4H-SiC, Nb_Si, neutral defect with 1 unpaired electron, at the Si k site of the 4H polytype by HSE06 (partly with r2SCAN force constants) + T-matrix (remark: not checked against measurements; leaves out scattering by the defect's spin or reorientation; rough, as its electronic state depends on the k-points; the force constants are rough) → lowest resonant phonon-scattering frequency (sharp or broad, from the scattering phase shifts) 2.4 THz
GaN (gallium nitride), W_Ga, in the q = +3 charge state by PBEsol (partly with r2SCAN force constants) + T-matrix (remark: not checked against measurements; the defect's scattering is probably a little low; a charged defect's resonance can depend on the cell's size; from a small supercell, whose images affect the defect strongly) → lowest resonant phonon-scattering frequency (sharp or broad, from the scattering phase shifts) 3.6 THz
zinc-blende InP in F-43m, vacancy on P's site, charge +3 by r2SCAN + T-matrix (remark: not checked against measurements; the defect's scattering is probably a little low; a charged defect's resonance can depend on the cell's size; a lower structure may have been missed; this charge state may not be the stable one) → lowest resonant phonon-scattering frequency (sharp or broad, from the scattering phase shifts) 1.7 THz
rutile SnO2 in P42/mnm, #136, Be_Sn, q = -2, Be displaced from the lattice site after relaxation by r2SCAN + T-matrix (remark: not checked against measurements; the defect's scattering is probably a little low; a charged defect's resonance can depend on the cell's size) → lowest resonant phonon-scattering frequency (sharp or broad, from the scattering phase shifts) 4.6 THz